According to r2SCAN meta-GGA, PbS (Pm-3m) (remark: has imaginary modes; may be too low, without LO-TO splitting) has a highest phonon frequency of 241 cm-1.
According to r2SCAN+SOC, holes in yttrium oxyorthogermanate (Y2GeO5) (#15) has a Seebeck coefficient at 300 K (doping 1e+18 per cm³) of 709 μV/K, a Seebeck coefficient at 300 K (doping 1e+19 per cm³) of 510 μV/K, a Seebeck coefficient at 300 K (doping 1e+20 per cm³) of 312 μV/K and a Seebeck coefficient at 300 K (doping 1e+21 per cm³) of 109 μV/K.